crystal  space group  method  remark  formation energy [eV/atom]  experiment
aluminium antimonide  Immm, No. 71  MACE-MPA-0 (machine-learned potential)  -  0.1  AlSb (zincblende, F-43m): formation enthalpy = -50.2 kJ/mol, or -0.26 eV/atom (300 K)
Rb3BrI2  P4/mmm, No. 123  LDA  -  -1.9  -
Pt2Pd3Ge2V3  P3m1, No. 156  PET-OMat-S (machine-learned potential)  -  0.0  -
TaZrSi2  Pmc21  PBE  -  -0.7  -
Al2CuNi3  P-6m2, No. 187  r²SCAN  -  -0.4  -
HfMoSiN  R3m, No. 160  PET-MAD-S 1.6 (machine-learned potential)  -  -0.6  -
Cd2Hg2ZnS5  Imm2  LDA  -  -0.6  -
GeBi2STe3  Imm2, No. 44  PBE  -  -0.1  -
ordered Ge0.5Sn0.5C  P3m1, No. 156  rev-vdW-DF2  -  0.9  -
VTaSi4  C222, No. 21  PET-OMat-S (machine-learned potential)  -  -0.5  -
SnCdO2  P4mm, No. 99  LDA  doubtful: it includes the strain energy of another functional's geometry  -1.2  -
ReNbS2Se2  P3m1, No. 156  PBE+D3(BJ)  -  -0.7  -
ordered In0.5Al0.5N  P3m1, No. 156  PET-MAD-S 1.6 (machine-learned potential)  -  -0.8  -
Fe3PtNi2  P4/mmm  PET-OMat-S (machine-learned potential)  -  -0.1  -
SbPbS2  P6_3/mmc, No. 194  PBE  -  -0.1  -
MoMnBa2O6  I4/mmm, No. 139  RPBE  not the ground state  -2.2  -